Computed values

compound & symmetry & system & theory & result \\
\hline
Sc4Sb2PS & P2/m & V_Sc⁰ (next to 2 P, 1 S and 3 Sb), simulation box of 32 atoms & OFR2 & density of states within about 0.4 eV of the Fermi level 0.325 states/eV per atom \\
Mn2SnS4 & Cmmm & Br_S (5-fold site), 1/16 substitution & N12-SX & calculated widest gap near the Fermi level 0.910 eV; calculated gap between filled and empty levels 0.000 eV \\